{"compound": "gas-phase dissociation SnMe⁺ → Sn⁺ + CH3", "method": "ωB97M-V//ωB97X-D3(BJ)", "remark": "not checked against measurements", "dissociation energy D_0 [eV]": 2.58}
{"compound": "amorphous Si₃N₄ with 4.3×10¹⁴ cm⁻² NH₂ and 4.3×10¹⁴ cm⁻² NH", "system": "inhibitor layer of 2,2,6,6-tetramethyl-3,5-heptanedione (enol) (bound by Hthd + NH2* → C11H19O2* + NH3), 1.16 nm² supercell", "method": "HSE06-D3(BJ)//r2SCAN+rVV10", "remark": "r2SCAN+rVV10 missed its lab check on layers' densities and losses; one patch of a glass that a learned potential made; the slab has a lower form; this layer may not form", "stepwise reaction energy per added molecule for a coverage increase from 0 to 0.9 molecules/nm² [eV]": -0.60, "stepwise reaction energy per added molecule for a coverage increase from 0.9 to 1.7 molecules/nm² [eV]": -0.48, "stepwise reaction energy per added molecule for a coverage increase from 1.7 to 2.6 molecules/nm² [eV]": 3.66}
{"compound": "Ru replacing Al at the coincidence heterointerface of RuAl(110) and the Ti-terminated (111) face of TiN", "system": "one antisite atom per 1.64 nm², 13:21 coincidence of surface cells, 11.3° rotation, TiN strained by 1.7% and -1.2%", "method": "RPBE", "remark": "the same calculation in r2SCAN missed its lab check; an idealized interface, with no sites tried inside the TiN; the conductor would break within itself first", "Rice–Wang change in the work of separation per antisite atom on the TiN fracture surface (negative if embrittling) [eV]": 1.68}
{"compound": "gas-phase ion-pair formation e⁻ + GaMe(SiMe3) → Ga(SiMe3)⁺ + CH3⁻ + e⁻", "method": "PBE0-D3(BJ)//ωB97X-D3(BJ)", "remark": "not checked against measurements", "0 K thermochemical limit for the reaction [eV]": 8.30}